Simulation summary

Within SOGGA, ordered Ba0.5Sr0.5La4Mg in #139 (remark: doubtful: it includes the strain energy of another functional's geometry) is found to have a formation enthalpy of 0.05 eV/atom.
Within LAK, Zr3Ti3Sn2Pb in #189 (remark: doubtful: it includes the strain energy of another functional's geometry) is found to have a formation enthalpy of -0.28 eV/atom.
Within PET-OMat-S (machine-learned potential), SnGe5Se3Te3 in #8 is found to have a formation enthalpy of -0.19 eV/atom.
ordered Zr0.5Ti0.5V2N in #74 was studied in PET-OMat-S (machine-learned potential), where its formation enthalpy equals -0.87 eV/atom.
Within HSE06, Ti2PtNiAl2 in #187 (remark: doubtful: it includes the strain energy of another functional's geometry) is found to have a formation enthalpy of -0.76 eV/atom.
Within PBEsol, HfTa3Mn8 in #156 is found to have a formation enthalpy of -0.27 eV/atom.
ZrNbIr10 in #12 was studied in AM05 (remark: doubtful: it includes the strain energy of another functional's geometry), where its formation enthalpy equals -0.39 eV/atom.
Within r²SCAN+D3(BJ), TaTiVSnS8 in #10 is found to have a formation enthalpy of -1.09 eV/atom.
Within PBEsol, YGaO3 in #167 is found to have a formation enthalpy of -2.79 eV/atom.
Within MS1, Sc2Te3 in #12 (remark: doubtful: it includes the strain energy of another functional's geometry) is found to have a formation enthalpy of -1.31 eV/atom.
Within PET-MAD-S 1.6 (machine-learned potential), ScIn2Te4 in #74 is found to have a formation enthalpy of -0.78 eV/atom.
ordered AlP0.5As0.25Sb0.25 in #156 was studied in r²SCAN+rVV10, where its formation enthalpy equals -0.51 eV/atom.
Within HSE06, Sr2TeSe5 in Cmm2 is found to have a formation enthalpy of -1.07 eV/atom.
Zr2VCu3 in #166 was studied in optB88-vdW, where its formation enthalpy equals -0.04 eV/atom.
W4Pt4Ag3Au in I4mm was studied in SCAN+rVV10 (remark: doubtful: it includes the strain energy of another functional's geometry), where its formation enthalpy equals -0.16 eV/atom.
Within HSE06, Mg2Cu4SiGeS6Se2 in Cm is found to have a formation enthalpy of -0.75 eV/atom.